Formula, Case, Method, Remark, "ε_∞,⊥", out-of-plane optical dielectric constant (parallel to c)
"wurtzite AlN alloyed with Mg and Si at 4.17% and 4.17% of the cation sites, respectively", "cell and ions relaxed to zero stress, single Al44Mg2Si2N48 SQS cell", HSE06, the same calculation in r2SCAN+rVV10 missed its lab check, 4.13, 4.31
wurtzite AlN with O on 6.25% of the anion sites and compensating vacancies on 2.08% of the cation sites, "(0001) film at -3% biaxial strain, Al47N45O3 cell", PBEsol, the same calculation in r2SCAN+rVV10 missed its lab check, 4.37, 4.65
wurtzite Al0.75Sc0.25N:Be (6.25% of cation sites) with compensating N vacancies (2.08% of N sites), "cell and ions relaxed to zero stress, single Al33Sc12Be3N47 SQS cell", HSE06, the same calculation in r2SCAN+rVV10 missed its lab check, 4.58, 4.79
"wurtzite AlN alloyed with Ca and Ti at 16.7% and 16.7% of the cation sites, respectively", "(0001)-oriented film at +3% biaxial strain, single Al32Ca8Ti8N48 special quasirandom structure", r²SCAN+rVV10, this method missed its lab check, 5.24, 5.45
wurtzite GaN with Zn on 12.5% of the cation sites and Si on 12.5% of the cation sites, "stress-free, one quasi-random Ga36Zn6Si6N48 cell", HSE06, the same calculation in r2SCAN+rVV10 missed its lab check, 5.03, 5.19
"wurtzite AlN alloyed with Mg and Zr at 8.33% and 8.33% of the cation sites, respectively", "(0001)-oriented film at +1% biaxial strain, single Al40Mg4Zr4N48 special quasirandom structure", LDA, the same calculation in r2SCAN+rVV10 missed its lab check, 4.92, 5.20
"wurtzite AlN alloyed with Mg and Ta at 25% and 12.5% of the cation sites, respectively", "(0001)-oriented film at +2% biaxial strain, single Al30Mg12Ta6N48 special quasirandom structure", LDA, the same calculation in r2SCAN+rVV10 missed its lab check, 5.17, 5.65
"wurtzite GaN alloyed with Li and Zr at 2.08% and 4.17% of the cation sites, respectively", "cell and ions relaxed to zero stress, single Ga45Zr2LiN48 SQS cell", LDA, the same calculation in r2SCAN+rVV10 missed its lab check, 5.83, 6.02